DD-PBE0 on HSE06 geometries gives a germanium-for-phosphorus substitution (GeP) in InP (charge 0, spin 1/2, about C1 symmetry, nucleus: In with 3 P at 2.56 to 2.58 Å and 1 Ge at 2.58 Å, 2.58 Å from the atom with the most spin) (remark: sensitive to the k-mesh; the isotropic part lacks core polarization) an isotropic hyperfine coupling constant a_iso for ¹¹⁵In of -66.9 MHz and an anisotropic ¹¹⁵In hyperfine interaction constant b (A∥ = a + 2b) of 3.01 MHz.

hybrid DFT (HSE06) gives N on O's site next to N on O's site in InGaZnO4 [P2/m] (Ga and Zn ordered in rows, charge -1, spin 1/2, on the O site with 2 Ga and 2 Zn at a mean 2.03 Å and the O site with 2 Ga and 2 Zn at a mean 2.03 Å, about C1 symmetry, nucleus: In with 6 O at 2.15 to 2.22 Å, 3.23 Å from the atom with the most spin) (remark: the isotropic part lacks core polarization) an isotropic hyperfine coupling constant a_iso for ¹¹⁵In of -25.9 MHz and an anisotropic ¹¹⁵In hyperfine interaction constant b (A∥ = a + 2b) of -0.25 MHz.

PBEsol on HSE06 geometries gives a silver-for-indium substitution (AgIn) in cubic In2O3 (charge -1, spin 1/2, on the In site with 6 O at a mean 2.19 Å, about C2 symmetry, nucleus: In with 6 O at 2.14 to 2.24 Å, 3.77 Å from the atom with the most spin, mean of 2 alike) (remark: the isotropic part lacks core polarization) an isotropic hyperfine coupling constant a_iso for ¹¹⁵In of -4.89 MHz and an anisotropic ¹¹⁵In hyperfine interaction constant b (A∥ = a + 2b) of 2.00 MHz.

r2SCAN on HSE06 geometries gives an indium-for-hafnium substitution complexed with a lanthanum-for-hafnium substitution (InHf–LaHf) in monoclinic HfO2 [P2_1/c] (charge -1, spin 1/2, about C1 symmetry, nucleus: In with 6 O at 2.08 to 2.26 Å, part of the defect, 2.69 Å from the atom with the most spin) (remark: this charge is never the stable one; the isotropic part lacks core polarization) an isotropic hyperfine coupling constant a_iso for ¹¹⁵In of -68.2 MHz and an anisotropic ¹¹⁵In hyperfine interaction constant b (A∥ = a + 2b) of -1.70 MHz.